Simulation summary

HfO₂(001) (monoclinic, hydroxylated, bridging OH at 7.6 nm⁻²), N atom (bonded to 2 O of the surface) of reacted NF3 (split into NO (with O from the slab, on O) and 3 × F (on Hf)), coverage 0.95 per nm²; r2SCAN+rVV10 (remark: other products may be lower); distance from N to the nearest surface O atom: 1.14 Å; d_max(N–O) to the surface: 1.56 Å; z − z(top heavy atom of the adsorbate-free surface): 1.4 Å